DFT results

r2SCAN run on Sc2PtCu2AuAl2 (P-4m2) finished: mean Bader basin volume V_Bader of Sc = 10.0 Å3, mean Bader basin volume V_Bader of Pt = 27.6 Å3, mean Bader basin volume V_Bader of Cu = 16.4 Å3, mean Bader basin volume V_Bader of Au = 26.8 Å3, mean Bader basin volume V_Bader of Al = 9.5 Å3
r2SCAN run on Ba-Pd-Ga compound Ba₂PdGa₂ (C2/m, no. 12) finished: mean Bader basin volume V_Bader of Ba = 30.5 Å3, mean Bader basin volume V_Bader of Pd = 27.0 Å3, mean Bader basin volume V_Bader of Ga = 29.3 Å3
r2SCAN run on ZnGa2Se2S2 (P1) finished: mean Bader basin volume V_Bader of Zn = 14.0 Å3, mean Bader basin volume V_Bader of Ga = 13.5 Å3, mean Bader basin volume V_Bader of Se = 30.7 Å3, mean Bader basin volume V_Bader of S = 27.9 Å3
r2SCAN+rVV10 run on C4H4N2O2 (Pbca) finished: mean Bader basin volume V_Bader of C = 7.1 Å3, mean Bader basin volume V_Bader of H = 3.6 Å3, mean Bader basin volume V_Bader of O = 15.0 Å3, mean Bader basin volume V_Bader of N = 21.1 Å3
r2SCAN run on V-Mo-Rh compound V₂MoRh₃ (P4/mmm, no. 123) finished: mean Bader basin volume V_Bader of V = 9.8 Å3, mean Bader basin volume V_Bader of Mo = 13.6 Å3, mean Bader basin volume V_Bader of Rh = 16.4 Å3
r2SCAN run on Sr-Ir-Zn compound SrIrZn₃ (C2/m, no. 12) finished: mean Bader basin volume V_Bader of Sr = 19.8 Å3, mean Bader basin volume V_Bader of Ir = 27.8 Å3, mean Bader basin volume V_Bader of Zn = 16.9 Å3
r2SCAN run on Zr-Ni-Zn compound Zr₄NiZn₃ (P4/mmm, no. 123) finished: mean Bader basin volume V_Bader of Zr = 16.3 Å3, mean Bader basin volume V_Bader of Ni = 18.9 Å3, mean Bader basin volume V_Bader of Zn = 19.6 Å3
r2SCAN run on SrIrPdGaSn (P4/nmm, no. 129) finished: mean Bader basin volume V_Bader of Sr = 18.5 Å3, mean Bader basin volume V_Bader of Ir = 24.0 Å3, mean Bader basin volume V_Bader of Pd = 24.5 Å3, mean Bader basin volume V_Bader of Ga = 17.6 Å3, mean Bader basin volume V_Bader of Sn = 20.8 Å3
r2SCAN+U run on MgNi₂O₄ (magnesium nickel oxide) (Cm, no. 8) finished: mean Bader basin volume V_Bader of Mg = 4.9 Å3, mean Bader basin volume V_Bader of Ni = 7.9 Å3, mean Bader basin volume V_Bader of O = 12.1 Å3
r2SCAN run on Pt-Cu-Ag compound PtCuAg₂ (Pmm2, no. 25) finished: mean Bader basin volume V_Bader of Pt = 18.3 Å3, mean Bader basin volume V_Bader of Cu = 11.7 Å3, mean Bader basin volume V_Bader of Ag = 15.7 Å3
r2SCAN+rVV10 run on Y₂SnSe₄ (yttrium tin selenide) (C2/m, no. 12) finished: mean Bader basin volume V_Bader of Y = 15.4 Å3, mean Bader basin volume V_Bader of Sn = 24.1 Å3, mean Bader basin volume V_Bader of Se = 37.2 Å3
r2SCAN+U+rVV10 run on LiMnBr₄ (lithium manganese bromide) (P2/m, no. 10) finished: mean Bader basin volume V_Bader of Li = 3.6 Å3, mean Bader basin volume V_Bader of Mn = 10.8 Å3, mean Bader basin volume V_Bader of Br = 34.0 Å3